Crystal; Symmetry; Theory; Remark; Result; observed
Ga2Se2Te; R3m; PET-OMat-S (machine-learned potential); doubtful: it includes the strain energy of another functional's geometry; energy of formation -0.30 eV/atom; -
B1 neodymium monoselenide; -; r²SCAN; -; "density of states within about 0.2 eV of the Fermi level 1.484 states/eV per atom; mean Fermi velocity 1.855 10⁵ m/s; spin polarisation near the Fermi level 79.86 %; largest spin moment on one atom 3.380 μB"; ordered moment 1.57 μB (cubic, for Nd, 4.2 K)